At the GGA-PBEsol level, Hf3MoN4 (P-6m2, no. 187) (on the lattice of Hf3ZrN4) shows a ⟨d_NN⟩ of 2.248 Å and an average nearest-neighbor distance at the 6-coordinate Mo site of 2.227 Å.
At the GGA-PBEsol level, MgPdSb (F-43m, no. 216) (on the lattice of MgNiSb) shows a ⟨d_NN⟩ of 2.604 Å and an average nearest-neighbor distance at the 8-coordinate Pd site of 2.604 Å.
According to GGA-PBEsol, D022 NbPd3 (+2.4% shear strain between [001] and [110]) has a ⟨d_NN⟩ of 2.740 Å, a shortest Pd nearest-neighbour distance of 2.738 Å and a maximum first-shell bond length around palladium of 2.804 Å.
At the GGA-PBEsol level, B2 CoGa (on the lattice of CoAl) shows a ⟨d_NN⟩ of 2.442 Å and an average nearest-neighbor distance at the 8-coordinate Ga site of 2.442 Å.
At the GGA-PBEsol level, Ti2YN (P63/mmc) (on the lattice of Ti2InN) shows a ⟨d_NN⟩ of 2.290 Å and an average nearest-neighbor distance at the 12-coordinate Y site of 3.020 Å.
At the GGA-PBEsol level, cubic barium difluoride (-3% biaxial strain in the (111) plane, other dimensions held) shows a ⟨d_NN⟩ of 2.608 Å, a shortest F nearest-neighbour distance of 2.608 Å and a maximum first-shell bond length around fluorine of 2.641 Å.
At the r²SCAN level, CdCu2S2 (I4/mmm, no. 139) shows a ⟨d_NN⟩ of 2.507 Å, an a-axis lattice constant of 3.609 Å, a unit cell dimension c of 12.74 Å and an average nearest-neighbor distance at the 8-coordinate Cd site of 3.033 Å.
According to r²SCAN, yttrium diboride (I4/mmm, no. 139) (on the lattice of YC2) has a ⟨d_NN⟩ of 1.783 Å and an average first-shell bond length around the B site of 1.504 Å.
According to r²SCAN, ordered Ge0.75Si0.25 (P3m1, no. 156) (-4.5% biaxial strain in the (0001) plane, other dimensions held) has a ⟨d_NN⟩ of 2.343 Å, a shortest Ge nearest-neighbour distance of 2.330 Å and a maximum first-shell bond length around germanium of 2.419 Å.
At the GGA-PBEsol level, Nb2CGa (P6_3/mmc, no. 194) (on the lattice of Nb2CP) shows a ⟨d_NN⟩ of 2.283 Å and an average nearest-neighbor distance at the 6-coordinate Ga site of 2.608 Å.
At the GGA-PBEsol level, KYO2 (R-3m, no. 166) (on the lattice of KLaO2) shows a ⟨d_NN⟩ of 2.523 Å and an average nearest-neighbor distance at the 6-coordinate Y site of 2.389 Å.
At the GGA-PBEsol level, hexagonal trilithium phosphide (+2% biaxial strain in the (11-20) plane, other dimensions held) (remark: doubtful) shows a ⟨d_NN⟩ of 2.490 Å, a shortest Li nearest-neighbour distance of 2.440 Å and a maximum first-shell bond length around lithium of 2.801 Å.
According to GGA-PBEsol, aluminium nitride (+2.4% uniaxial strain along [1-100], other dimensions held) has a ⟨d_NN⟩ of 1.907 Å, a shortest Al nearest-neighbour distance of 1.907 Å and a maximum first-shell bond length around aluminum of 1.916 Å.
According to GGA-PBEsol, molybdenum monophosphide (I4_1md, no. 109) (on the lattice of TaP) has a ⟨d_NN⟩ of 2.515 Å and an average nearest-neighbor distance at the 6-coordinate Mo site of 2.517 Å.
According to GGA-PBEsol, ordered Ga0.5In0.5N (I-42d, no. 122) (on the lattice of ScInN2) has a ⟨d_NN⟩ of 2.084 Å and an average nearest-neighbor distance at the 4-coordinate Ga site of 2.035 Å.
According to GGA-PBEsol, V3Sb (Pm-3n, no. 223) (on the lattice of Nb3Sb) has a ⟨d_NN⟩ of 2.696 Å and an average nearest-neighbor distance at the 14-coordinate V site of 3.043 Å.
At the GGA-PBEsol level, Nb3ZrN4 (P-6m2) (on the lattice of Hf3ZrN4) shows a ⟨d_NN⟩ of 2.243 Å and an average nearest-neighbor distance at the 6-coordinate Nb site of 2.247 Å.
At the GGA-PBEsol level, Hg2ZnTe3 (I-4m2) (on the lattice of Cd2ZnTe3) shows a ⟨d_NN⟩ of 2.726 Å and an average nearest-neighbor distance at the 4-coordinate Hg site of 2.803 Å.
At the GGA-PBEsol level, RhRu (P3m1, no. 156) (on the lattice of RhCu) shows a ⟨d_NN⟩ of 2.577 Å and an average nearest-neighbor distance at the 12-coordinate Ru site of 2.604 Å.
According to GGA-PBEsol, AlCu (P6_3/mmc, no. 194) (on the lattice of SnCu) has a ⟨d_NN⟩ of 2.589 Å and an average nearest-neighbor distance at the 6-coordinate Al site of 2.685 Å.
At the GGA-PBEsol level, InAlN2 (R-3m) (+1.12% shear strain between [1-100] and [0001]) shows a ⟨d_NN⟩ of 2.129 Å, a shortest N nearest-neighbour distance of 2.083 Å and a maximum first-shell bond length around nitrogen of 2.291 Å.
At the GGA-PBEsol level, CuAu-type In0.5Ga0.5P (+2% biaxial strain in the (001) plane, other dimensions held) shows a ⟨d_NN⟩ of 2.451 Å, a shortest In nearest-neighbour distance of 2.553 Å and a maximum first-shell bond length around indium of 2.553 Å.
At the GGA-PBEsol level, RuO2 (P42/mnm) (+1% uniaxial strain along [110], other dimensions held) shows a ⟨d_NN⟩ of 1.942 Å, a shortest O nearest-neighbour distance of 1.933 Å and a maximum first-shell bond length around oxygen of 1.982 Å.
According to GGA-PBEsol, CdAgSb (F-43m) (on the lattice of MgAgSb) has a ⟨d_NN⟩ of 2.802 Å and an average nearest-neighbor distance at the 4-coordinate Cd site of 2.802 Å.
According to GGA-PBEsol, MgPtSb (F-43m) (on the lattice of MgAgSb) has a ⟨d_NN⟩ of 2.803 Å and an average nearest-neighbor distance at the 8-coordinate Pt site of 2.803 Å.
At the GGA-PBEsol level, In2GaAs3 (I-4m2, no. 119) (on the lattice of In2GaSb3) shows a ⟨d_NN⟩ of 2.747 Å and an average nearest-neighbor distance at the 4-coordinate As site of 2.767 Å.
According to GGA-PBEsol, K2NiF4-type distrontium titanate (-3% biaxial strain in the (001) plane, other dimensions held) has a ⟨d_NN⟩ of 2.069 Å, a shortest Ti nearest-neighbour distance of 1.880 Å and a maximum first-shell bond length around titanium of 1.996 Å.
According to GGA-PBEsol, CoAuAl2 (Fm-3m, no. 225) (on the lattice of CoCuAl2) has a ⟨d_NN⟩ of 2.500 Å and an average nearest-neighbor distance at the 8-coordinate Au site of 2.500 Å.
According to GGA-PBEsol, ordered AlP0.5Sb0.5 (P-4m2, no. 115) (on the lattice of Al2PAs) has a ⟨d_NN⟩ of 2.368 Å and an average nearest-neighbor distance at the 4-coordinate Sb site of 2.515 Å.
At the GGA-PBEsol level, AuCd (P6_3/mmc, no. 194) shows a ⟨d_NN⟩ of 2.766 Å, an a-axis lattice constant of 4.286 Å, a unit cell dimension c of 5.421 Å and an average nearest-neighbor distance at the 6-coordinate Cd site of 2.821 Å.
According to GGA-PBEsol, indium monophosphide (+1.5% uniaxial strain along [001], other dimensions held) has a ⟨d_NN⟩ of 2.558 Å, a shortest In nearest-neighbour distance of 2.558 Å and a maximum first-shell bond length around indium of 2.558 Å.
According to r²SCAN, 9R Li (R-3m) (+2.25% shear strain between [11-20] and [0001]) (remark: doubtful) has a ⟨d_NN⟩ of 3.079 Å, a shortest Li nearest-neighbour distance of 3.079 Å and a maximum first-shell bond length around lithium of 3.138 Å.